1. C$_3$BrN (No. 11): r2SCAN+D3(BJ) lowest optical phonon at the zone centre (negative if imaginary) 39.13 cm⁻¹